Simulation summary

Q: What does r²SCAN+rVV10 give for Mg_2 cluster on the clean ZrN(100) surface (lowest form found, unreacted with the surface) (remark: this method missed its lab check)?
A: The energy gain per atom on clustering of isolated adatoms (positive if clustering is favorable) is 0.23 eV, the binding energy of one atom to the rest of the adsorbed cluster, relative to an isolated adatom (positive if bound) is 0.46 eV, the formation energy per atom with respect to bulk metal is 0.31 eV and the Eb/n relative to isolated gas-phase atoms (positive = bound) is 1.51 eV.

Q: What does r²SCAN+rVV10 give for Mg_2 on Mo(110)-(2×1)-O (0.5 ML, threefold hollow sites) (lowest form found, including any reaction with the surface) (remark: this method missed its lab check; it reacts with the surface, and a lower structure may well be missing)?
A: The energy gain per atom on clustering of isolated adatoms (positive if clustering is favorable) is 0.09 eV, the formation energy per atom with respect to bulk metal is -0.48 eV and the Eb/n relative to isolated gas-phase atoms (positive = bound) is 2.30 eV.